Calculated properties

At the TASK level, O-vacancy defect near the interface of an amorphous Al2O3 film on amorphous In3GaZn2O8 (6.7 Å from interface 2 in a-In3GaZn2O8, coordinated by 4 In) (remark: one site in one model; the glass itself may hold the carrier; the defect moves or rebonds away from this site; not converged with the cell's size; a lower structure may be missing; the same calculation in HSE06 missed its lab check) shows an E(+2/0) − EV, with EV of amorphous In3GaZn2O8 of 1.90 eV. At the TASK level, O vacancy with added H near the amorphous HfO2/amorphous In3GaZn2O8 interface (distance from interface 1 into the amorphous HfO2: 0.1 Å) (remark: one site in one model; one charge is only metastable; the glass itself may hold the carrier; the passivant doesn't stay bonded at the defect; includes a wider rearrangement of the stack; the same calculation in HSE06 missed its lab check) shows an E(+3/+2) − EV, with EV of amorphous In3GaZn2O8 of 2.54 eV.